Simulation summary

Within TASK on r2SCAN+rVV10 geometries, a polar tetragonal (P4mm) PbZr₀.₅Ti₀.₅O₃(001) slab between the (001) faces of two short-circuited platinum electrodes (17 cation planes thick, ending in (Zr,Ti)O2, ordered alloy, fcc Pt strained to fit the film, abrupt single-domain model) (remark: not checked against measurements) is found to have an E⊥ in the film (normal to the film plane, negative if opposing P) of -1.5 MV/cm. A C atom (in a molecule with no bond to the surface; bonded to 3 H and Si; one of 3 alike) of intact adsorbed trimethyl(pyrrolidino)silane on amorphous SiO2 with 4.1 OH per nm² (coverage 0.69 per nm²) was studied in r2SCAN on r2SCAN+rVV10 geometries (remark: one small patch, and a learned potential made the glass; the surface is metastable, as it has a lower form; at best metastable, as a reacted form is lower), where its Bader charge on C in the ground state equals -0.75 e, its Bader atomic charge q(C) in the core-hole final state, hole charge counted equals -1.40 e, its adsorbate's uptake of Bader electrons in response to core ionisation (overstates the charge transfer) equals 0.05 and its range of initial-state C 1s core-level shifts among like atoms (max − min) equals 0.32 eV. (Ca, Hf)-codoped w-GaN with Ca on 4.17% and Hf on 4.17% of cation sites (stress-free, single Ga₄₄Ca₂Hf₂N₄₈ special quasirandom structure, collective polarization reversal through the hexagonal-BN-like intermediate) was studied in HSE06 on r2SCAN+rVV10 geometries (remark: not checked against measurements), where its switching barrier Eb equals 414.9 meV per formula unit. Within scalar-relativistic ωB97M-V, a free pair of neutral xenon and iridium atoms (zero of energy at infinitely separated atoms, lowest electronic state obtained) (remark: not checked against measurements; lacks spin-orbit coupling, which matters here) is found to have a V(r = 1.2 Å) of 139.7 eV, a V(r = 1.3 Å) of 90.77 eV, a V(r = 1.4 Å) of 58.80 eV, a V(r = 1.5 Å) of 38.13 eV, a V(r = 1.6 Å) of 24.67 eV and a V(r = 1.8 Å) of 9.998 eV. Within HSE06 on r2SCAN geometries, a Ga atom (bonded to 5 O; 2.79 Å from the defect) at interstitial H (charge +1; as a hydroxyl; nearest metals Ga at 2.5 Å, Ga at 2.7 Å, Ga at 2.8 Å, Ga at 2.8 Å and Ga at 2.8 Å) in non-crystalline Ga₂O₃ (remark: such values missed their lab check; a learned potential made the glass) is found to have a gallium-71 quadrupolar coupling C_Q of -16.0 MHz. CH3CHCH2 adsorbed on Si-terminated TaSi2(10-12) was studied in RPBE//rev-vdW-DF2 (remark: the same calculation in rev-vdW-DF2 missed its lab check), where its binding energy to the surface (negative if bound) equals -0.15 eV and its formation energy relative to CH₄(g) and H₂(g) equals 2.88 eV. Within HSE06 on r2SCAN+rVV10 geometries, boron-doped AlN, rocksalt phase, doping level 8.33% of cation sites (0 GPa, Al₄₄B₄N₄₈ quasirandom supercell, single configuration) (remark: not checked against measurements) is found to have a valence band offset relative to the wurtzite phase (anion-aligned) of 0.82 eV and a CBM relative to wurtzite CBM (aligned at the anions) of -0.22 eV. subsurface B_i beneath Ni/Si-terminated NiSi(111) (axes b < a < c, 1.3 B atoms/nm², most stable site up to 2.15 Å deep) was studied in r2SCAN+rVV10 on rescaled rev-vdW-DF2 geometries (remark: the same calculation in rev-vdW-DF2 missed its lab check on pure metals), where its E_abs(B) vs. BH₃(g) − 3/2 H₂(g) (exothermic if < 0) equals -0.06 eV and its ΔE relative to on-surface B equals 1.03 eV.